Simulation summary

Task: estimate the TASK result for a Si vacancy near the SiO2/Si0.75Ge0.25(001) interface (Si0.75Ge0.25 strained to Si) (2.2 Å from interface 1 on the Si0.75Ge0.25 side, at a site with 1 Ge and 3 Si nearest neighbours) (remark: one site in one model; includes a wider rearrangement of the stack; the carrier is trapped on other atoms nearby; its rebonding leaves an atom further out short of a bond; not converged with the cell's size; the same calculation in HSE06 missed its lab check).
Answer: defect transition level (0/-1) above EV of Si0.75Ge0.25 0.66 eV